Simulation summary

According to rev-vdW-DF2//r2SCAN+rVV10, the reaction O-H* + HfCp(NMe2)3 → O-Hf(NMe2)3* + CpH (HfCp(NMe2)3 = (cyclopentadienyl)tris(dimethylamido)hafnium) on SiOCH, modeled as methylated amorphous SiO2 with 2.8 Si-CH3 and 1.4 OH per nm² (1.45 nm² of surface per supercell) (remark: r2SCAN+rVV10 missed its lab check on barriers; one patch of a glass that a learned potential made; the slab may have a lower form) has an activation barrier (from the adsorbed state) of 1.11 eV and a transition-state energy (relative to the separated reactants) of 0.19 eV.
At the RPBE//r2SCAN+rVV10 level, the reaction PH3(g) → PH2* + H* (dissociative adsorption) at the two atoms of one dimer (bare Si and bare Si) on clean Si(001)-(2×1) with a single substitutional Sn in the top layer, at the nearest equivalent site not directly bonded to the reaction site (slab model with a 2.36 nm² lateral cell) (remark: r2SCAN+rVV10 missed its lab check on barriers; the adsorbed state is at another site) shows an activation barrier (from the adsorbed state) of 0.83 eV.
According to r2SCAN+rVV10, the reaction Mg (adatom) + In (top layer) → Mg (top layer) + In (adatom) (an adatom's exchange into the top layer) on clean (110) surface of InAs (slab model with a 1.57 nm² lateral cell) (remark: not checked against measurements) has an activation barrier of 0.97 eV and a reverse barrier of 1.68 eV.
According to rev-vdW-DF2//r2SCAN+rVV10, the reaction NH2* + CF3C2H4SH → C3H4F3S* + NH3 on NH2/NH-terminated amorphous Si3N4 (4.3 NH2/nm², 4.3 NH/nm²) (1.16 nm² of surface per supercell) (remark: r2SCAN+rVV10 missed its lab check on barriers; its edge-sharing tetrahedra may be unusually reactive; one patch of a glass that a learned potential made; the slab has a lower form) has an activation barrier (from the adsorbed state) of 0.86 eV and a transition-state energy (relative to the separated reactants) of 0.14 eV.
At the HSE06-D3(BJ)//r2SCAN+rVV10 level, the etch step (*Ge)2(*GeCl)GeCl → (*Ge)2GeCl2 + *Ge (Cl moving from its neighbour; once the site has reacted with 1 Cl2) on bare Ge(100), with buckled dimers (p(2×2)) (1.28 nm² cell) (remark: r2SCAN+rVV10 missed its lab check on barriers) shows an activation barrier of 1.50 eV.
At the rev-vdW-DF2//r2SCAN+rVV10 level, the reaction O-H* + Hf(OtBu)4 → O-Hf(OtBu)3* + tBuOH (Hf(OtBu)4 = tetrakis(tert-butoxo)hafnium) on amorphous HfO2 film surface with an areal OH density of 6.7/nm² (2.39 nm² of surface per supercell) (remark: r2SCAN+rVV10 missed its lab check on barriers; one patch of a glass that a learned potential made) shows an activation barrier (from the adsorbed state) of 0.34 eV and a transition-state energy (relative to the separated reactants) of -1.50 eV.
At the ωB97M-V//r2SCAN+rVV10 level, the ligand transfer O* + BF3 → O-BF2* + F*, which hands F to a top In atom (originally bonded to 5 O) on adsorbate-free In2O3(111) (bixbyite) (periodic surface cell, 1.78 nm² in area) (remark: not checked against measurements; the ligand ends on another atom) shows an activation barrier (from the adsorbed state) of 0.49 eV, a transition-state energy (relative to the separated reactants) of -1.51 eV and a reverse barrier of 0.22 eV.
At the optB88-vdW//r2SCAN+rVV10 level, the reaction SiMe3(NMe2) → SiMe3* + NMe2* (SiMe3(NMe2) = (dimethylamino)trimethylsilane) on bare NiSi(010), in the setting Pnma, whose b is the shortest axis (1.13 nm² cell) (remark: r2SCAN+rVV10 missed its lab check on barriers; the slab has a lower form) shows an activation barrier (from the adsorbed state) of 1.03 eV and a transition-state energy (relative to the separated reactants) of -0.31 eV.
According to r2SCAN+rVV10, the reaction SiHCl3(g) → SiCl3* + H* (dissociative adsorption) at two neighbouring atoms of a step's edge (bare Si and bare Si) on 4H-SiC(000-1) with bilayer-height steps and H termination away from the reaction site (slab model with a 2.62 nm² lateral cell) (remark: this method missed its lab check on barriers; a barrierless path may exist; a spin crossing wasn't calculated; a structure isn't fully relaxed; its electronic state is in doubt) has an activation barrier (from the adsorbed state) of 0.05 eV, a transition-state energy (relative to the separated reactants) of -0.35 eV, a reverse barrier of 2.67 eV and an overall barrier (largest rise from any state to a later one) of 0.05 eV.
According to RPBE//r2SCAN+rVV10, the reaction MoOF4 → MoOF3* + F* on bare TiN(100) (1.16 nm² cell) (remark: r2SCAN+rVV10 missed its lab check on barriers) has an activation barrier (from the adsorbed state) of 1.05 eV and a transition-state energy (relative to the separated reactants) of -1.77 eV.
At the rev-vdW-DF2//r2SCAN+rVV10 level, the etch step (*Ge)(*GeH)(*Si)SiH + Cl2(g) → (*Ge)(*Si)SiHCl + *GeHCl (Cl2 breaking the Si-Ge dimer bond) on 2×1-reconstructed Si0.5Ge0.5(100) surface, one H per dimer atom (four-coordinate silicon site, initial bond distances 1.49 Å to hydrogen, 2.36 Å to silicon, 2.40 and 2.45 Å to germanium, 1.22 nm² cell) (remark: r2SCAN+rVV10 missed its lab check on barriers; a lower path may exist; one random arrangement of the alloy) shows an activation barrier (from the adsorbed state) of 0.18 eV, a transition-state energy (relative to the separated reactants) of -0.08 eV, a reverse barrier of 2.95 eV and an overall barrier (largest rise from any state to a later one) of 0.18 eV.
At the rev-vdW-DF2//r2SCAN+rVV10 level, the reaction Si-H* + GaEt3 → Si-GaEt2* + C2H6 (ligand exchange on a hydrogen-ended surface) on (2×1) dimer reconstruction of silicon (100) bearing one chemisorbed hydrogen atom on each dimer atom (simulation box cross-sectional area: 1.18 nm2) (remark: not checked against measurements) shows an activation barrier (from the adsorbed state) of 0.88 eV, a transition-state energy (relative to the separated reactants) of 0.23 eV, a reverse barrier (from the adsorbed products) of 1.53 eV and an overall barrier (largest rise from any state to a later one, desorption included) of 0.88 eV.
At the r2SCAN+rVV10 level, the reaction Ru(EtCp)2 → C14H17Ru* + H* (by C-H scission; Ru(EtCp)2 = bis(ethylcyclopentadienyl)ruthenium) at a full inhibitor layer of aniline (bound by aniline → C6H6N* + ½ H2; 3.4 per nm²), less one molecule per cell, on bare WC(0001), ending in W (0.88 nm² of surface per supercell) (remark: not checked against measurements; crowded by its periodic images) shows an activation barrier (from the adsorbed state) of 0.69 eV.
According to optB88-vdW//r2SCAN+rVV10, the reaction Mo(CO)6 → Mo(CO)5* + CO* on bare Mo(110) surface (1.12 nm² of surface per supercell) (remark: r2SCAN+rVV10 missed its lab check on barriers; a higher saddle may lie on the way; the adsorbed molecule has a nearly broken bond) has an activation barrier (from the adsorbed state) of 0.19 eV.
According to HSE06-D3(BJ)//r2SCAN+rVV10, the reaction Hf(OiPr)4 → Hf(OiPr)3* + OiPr* (Hf(OiPr)4 = tetraisopropoxohafnium) on amorphous TiO2 film surface with an areal OH density of 4.1/nm² (1.46 nm² of surface per supercell) (remark: r2SCAN+rVV10 missed its lab check on barriers; a lower path may exist; one patch of a glass that a learned potential made) has an activation barrier (from the adsorbed state) of 0.62 eV and a transition-state energy (relative to the separated reactants) of -2.37 eV.
According to HSE06-D3(BJ)//r2SCAN+rVV10, the reaction NH3(g) + H* → NH2* + H2(g) (exchange with a surface group; the molecule's H atom bonds to the surface group's H atom, and the rest of the molecule stays on the surface) at a surface Al atom on otherwise uncovered (10-10) surface of AlN (slab model with a 1.23 nm² lateral cell) (remark: not checked against measurements; a higher saddle may lie on the way; the barrier may be largely the molecule's release from another site; the saddle covers only a later part of the step; the saddle may be that of another motion) has an activation barrier (from the adsorbed state) of 1.13 eV, a transition-state energy (relative to the separated reactants) of -0.99 eV, a reverse barrier (from the adsorbed products) of 0.05 eV and an overall barrier (largest rise from any state to a later one, desorption included) of 1.41 eV.